Simulation summary

| formula | space group | theory | result |
|---|---|---|---|
| Mn2GeP | Pmma | r2SCAN | highest magnetic moment on any atom 3.38 μ_B; magnetization 1.19 T; unsigned degree of spin polarisation at E_F 5 %; magnetic energy difference ΔE = E_other − E_FM (lowest-energy other order) 69 meV per magnetic atom |
| chromium vanadium oxide Cr2VO5 | C2/c | r2SCAN+U | highest magnetic moment on any atom 2.34 μ_B; magnetization 0.00 T; magnetic energy difference ΔE = E_other − E_FM (lowest-energy other order) -8 meV per magnetic atom |